First-principles data

amorphous SiO2 with 4.1×10¹⁴ OH/cm², reaction O-H* + Ru(PhEt)(Et-chd) → O-Ru(PhEt)(Et-chd·H)* (Ru(PhEt)(Et-chd) = (1-ethyl-1,4-cyclohexadiene)(ethylbenzene)ruthenium) at a full inhibitor layer of (dimethylamino)trimethylsilane (bound by SiMe3(NMe2) + H* → SiC3H9* + C2H7N; 2.8 per nm²), 1.45 nm² cell by optB88-vdW//r2SCAN+rVV10 (remark: not checked against measurements; a higher saddle may lie on the way; a spectator ligand has slipped on or left its metal; an unconfirmed saddle; one patch of a glass that a learned potential made; the slab has a lower form) => apparent activation energy relative to the separated reactants 2.76 eV, ΔETS, inhibited minus uninhibited surface, each at its best site 3.93 eV
a-SiO_x with x = 1.75 (simulation cell: Si40O70), reaction Si-Si + H2O → Si-OH + H-Si of one molecule with one Si-Si bond, at one 2.32 Å bond picked for a low transition state and as typical, with the attacked Si bonded to 3 O and 1 Si, and the leaving Si to 3 O and 1 Si at angles of 103°, 111° and 119° to the bond by r2SCAN on r2SCAN+rVV10 geometries (remark: barely checked against measurements; the glass is a bond-switching model; other bonds change too; probably about 0.2 eV too low, to judge by coupled cluster on molecules) => energy of the transition state with respect to the separated reactants (free molecule and glass) 1.72 eV, activation energy relative to the molecule's lowest-energy state next to the bond 2.05 eV
clean ruthenium (0001) surface, reaction Hf(NMe2)4 → Hf(NMe2)3* + NMe2* (Hf(NMe2)4 = tetrakis(dimethylamido)hafnium) at a full inhibitor layer of methoxytrimethylsilane (bound by SiMe3(OMe) → SiC4H11O* + ½ H2; 2.5 per nm²), 1.57 nm² cell by optB88-vdW//r2SCAN+rVV10 (remark: not checked against measurements; from a constrained structure, not a true saddle; the inhibitors move aside, over an unknown barrier) => apparent activation energy relative to the separated reactants 0.47 eV, reaction barrier from the adsorbed state 1.36 eV, ΔETS, inhibited minus uninhibited surface, each at its best site 3.03 eV
hydroxylated monoclinic ZrO2(-111) with 4.5 bridging OH nm⁻², reaction O-[C6H11]* + Ru(EtCp)2 → O-Ru(EtCp)* + [C6H11]EtCp (Ru(EtCp)2 = bis(ethylcyclopentadienyl)ruthenium) at a full inhibitor layer of 3-hexyne (bound by hexyne + H* → C6H11*; 3.0 per nm²), less one molecule per cell,, 1.33 nm² cell by r2SCAN+rVV10 (remark: not checked against measurements; from a constrained structure, not a true saddle; the reference layer relaxed to a lower form) => apparent activation energy relative to the separated reactants 2.60 eV, reaction barrier from the adsorbed state 3.40 eV
clean copper (111) surface, reaction HfI4 → HfI3* + I* at a full inhibitor layer of 3-hexyne (bound by hexyne → C6H9* + ½ H2; 2.7 per nm²), 1.48 nm² cell by rev-vdW-DF2//r2SCAN+rVV10 (remark: not checked against measurements; the inhibitors move aside, over an unknown barrier) => apparent activation energy relative to the separated reactants -0.80 eV, reaction barrier from the adsorbed state 0.24 eV, ΔETS, inhibited minus uninhibited surface, each at its best site 1.17 eV, ΔE_rxn (separated reactants → adsorbed products) -0.88 eV
bare Pt(111), reaction MoO2Cl2 → MoO2Cl* + Cl* at a full inhibitor layer of 3-hexyne (bound by hexyne → C6H9* + ½ H2; 3.0 per nm²), less one molecule per cell,, 1.67 nm² cell by optB88-vdW//r2SCAN+rVV10 (remark: not checked against measurements; from a constrained structure, not a true saddle) => apparent activation energy relative to the separated reactants -1.04 eV, reaction barrier from the adsorbed state 0.18 eV, ΔETS, inhibited minus uninhibited surface, each at its best site 0.06 eV
bare TiN(100) surface, reaction [C4H7O]* + Ru(EtCp)(dmpd) → dmpd* + [C4H7O]Ru(EtCp)* (Ru(EtCp)(dmpd) = (2,4-dimethylpentadienyl)(ethylcyclopentadienyl)ruthenium) at a full inhibitor layer of butanal (bound by butanal → C4H7O* + ½ H2; 5.6 per nm²), less one molecule per cell,, 1.78 nm² cell by rev-vdW-DF2//r2SCAN+rVV10 (remark: not checked against measurements; a structure isn't fully relaxed; from a constrained structure, not a true saddle) => apparent activation energy relative to the separated reactants 4.51 eV, reaction barrier from the adsorbed state 5.09 eV
amorphous Si3N4 with surface densities of 4.3 NH2 and 4.3 NH per nm², reaction Ru(tmm)(CO)3 → Ru(tmm)(CO)2* + CO (Ru(tmm)(CO)3 = tricarbonyl(trimethylenemethane)ruthenium) at a full inhibitor layer of CF3COOH (bound by CF3COOH + NH2* → C2O2F3* + NH3; 3.4 per nm²), less one molecule per cell,, 1.16 nm² cell by rev-vdW-DF2//r2SCAN+rVV10 (remark: not checked against measurements; an unconfirmed saddle; its edge-sharing tetrahedra may be unusually reactive; one patch of a glass that a learned potential made; the slab has a lower form) => apparent activation energy relative to the separated reactants 1.31 eV, reaction barrier from the adsorbed state 1.91 eV, ΔETS, inhibited minus uninhibited surface, each at its best site 0.33 eV
bare W(110), reaction Mo(NMe2)4 → Mo(NMe2)3* + NMe2* (Mo(NMe2)4 = tetrakis(dimethylamido)molybdenum) at a full inhibitor layer of acetic acid (bound by AcOH → C2H3O2* + ½ H2; 7.4 per nm²), less one molecule per cell,, 1.48 nm² cell by optB88-vdW//r2SCAN+rVV10 (remark: not checked against measurements; from a constrained structure, not a true saddle; the inhibitors move aside, over an unknown barrier) => apparent activation energy relative to the separated reactants 3.70 eV, reaction barrier from the adsorbed state 4.30 eV, ΔETS, inhibited minus uninhibited surface, each at its best site 7.87 eV
amorphous silicon oxyfluoride (SiOF) whose F atomic fraction is 7% (represented by Si36F8O68), reaction Si-O + H2O → Si-OH + H-O of one molecule with one Si-O bond, at one 1.63 Å bond picked as typical, with the attacked Si bonded to 4 O, and the leaving O to 2 Si at an angle of 130° to the bond by PBE0-D3(BJ) on r2SCAN+rVV10 geometries (remark: barely checked against measurements; the glass is a bond-switching model; probably about 0.2 eV too low, to judge by coupled cluster on molecules) => energy of the transition state with respect to the separated reactants (free molecule and glass) 1.47 eV, activation energy relative to the molecule's lowest-energy state next to the bond 1.10 eV
porous organosilicate glass (SiCOH) with a CH3:Si ratio of 2:3 (Si27C18O45H54 model), reaction Si-CH3 + HCl → Si-Cl + CH4 of one molecule with one Si-CH3 bond, at one 1.84 Å bond picked for a low transition state, with the attacked Si bonded to O at 1.62, O at 1.62, O at 1.63 and C at 1.84 Å, and the leaving C to 3 H and 1 Si at angles of 111°, 111° and 112° to the bond by r2SCAN+rVV10 (remark: barely checked against measurements; the glass is a bond-switching model; probably about 0.2 eV too low, to judge by coupled cluster on molecules) => energy of the transition state with respect to the separated reactants (free molecule and glass) 1.44 eV, activation energy relative to the molecule's lowest-energy state next to the bond 1.83 eV
clean cobalt (0001) surface, reaction Ru(EtCp)2 → C14H17Ru* + H* (by C-H scission; Ru(EtCp)2 = bis(ethylcyclopentadienyl)ruthenium) at a full inhibitor layer of butanal (bound by butanal → C4H7O* + ½ H2; 6.1 per nm²), 1.47 nm² cell by r2SCAN+rVV10 (remark: not checked against measurements; a structure isn't fully relaxed; from a constrained structure, not a true saddle; the inhibitors move aside, over an unknown barrier) => apparent activation energy relative to the separated reactants 3.85 eV, reaction barrier from the adsorbed state 4.36 eV, ΔETS, inhibited minus uninhibited surface, each at its best site 4.46 eV